Task: estimate the one-shot HSE06 on r2SCAN+rVV10 orbitals and geometries result for a slab model of the orthorhombic Pca21 ZrO2 (110) surface (free-standing, 8 cation layers) (polarization axis c, -3% applied biaxial strain, adsorbate-free) (remark: this method missed its lab check; it may have no barrier to the lower form; only metastable; the k-mesh can miss a band edge).
Answer: ionisation energy from the bulk band edge (face with the higher vacuum level) 7.73 eV and E_vac − E_VBM(bulk) on the side with the lower vacuum level 6.86 eV

Q: What does r2SCAN+rVV10 give for a free-standing (011) film of 12 cation layers cut from non-polar orthorhombic (Pbcn) Hf0.5Zr0.5O2 (indexed on a 4.9 × 5.7 × 5.2 Å cell, Hf and Zr in alternate planes, bare) (remark: not checked against measurements; the k-mesh can miss a band edge)?
A: The E_vac − E_VBM at the surface with the higher E_vac is 7.41 eV, the IP (surface with the lower vacuum level) is 7.02 eV, the electron affinity (EA) at the higher-vacuum-level face is 3.08 eV, the electron affinity relative to the lower of the film's two vacuum levels is 2.69 eV and the calculated band-gap energy (counting any surface states) is 4.33 eV.

Q: What does HSE06 on r2SCAN+rVV10 geometries give for a free-standing (110) film of 6 cation layers cut from tetragonal (P42/nmc) HfO2 (indexed on a 3.6 × 3.6 × 5.2 Å cell, with 3 H2O taken up on each face per 26 Å² cell) (remark: not checked against measurements; some molecules are loosely bound and turn easily; sensitive to the arrangement of H; the k-mesh can miss a band edge)?
A: The E_vac − E_VBM averaged over both surfaces is 6.72 eV, the mean electron affinity of the two faces is 0.94 eV and the calculated band-gap energy (counting any surface states) is 5.79 eV.